formula	system	functional	remark	work function shift relative to the uncoated surface, from the vacuum potential step in the absence of band bending [eV]
bare tetragonal SrTiO3(001), TiO2-ended	ordered monolayer of the amine C6H7N (R-NH2 → RNH2*, R = phenyl), molecular coverage 2.2 nm⁻², 2 per periodic cell	BEEF-vdW on rev-vdW-DF2 geometries	this kind of calculation missed its lab check; such changes were mostly too negative	-1.27